With DFT-r2SCAN, we obtain for O-site N near the a-HfO₂/a-SiO₂ interface (3-coordinated site (all Hf) in amorphous HfO₂, 1.3 Å away from interface 1) (remark: one site in one model; includes a wider rearrangement of the stack; the same calculation in HSE06 missed its lab check) a thermodynamic transition level ε(+2/-1) relative to the valence band maximum of amorphous HfO₂ of 1.36 eV.